According to PBE-D3(BJ), SiO₂ in the Theta-1 (TON) structure at 313 K under 8 bar has an energy above the quartz form of 7.45 kJ/mol per T.

At the PBE-D3(BJ) level, the CAN-structured AlPO₄ molecular sieve under 3.7 bar at 351 K shows an energy above the quartz form of 10.4 kJ/mol per T.